First-principles data

CsLiCl2 in P4/nmm, (100) surface, 12.1 Å film by PBEsol+D3 (remark: doubtful: it includes the strain energy of another functional's geometry) => surface formation energy 0.36 J/m2
Rh$_2$NiS$_4$ in I4$_1$/amd, point defect $\mathrm{Br_{S}}$, 1 in 16 by BEEF-vdW (remark: doubtful: it includes the strain energy of another functional's geometry) => ΔE$_{sub}$ 0.48 eV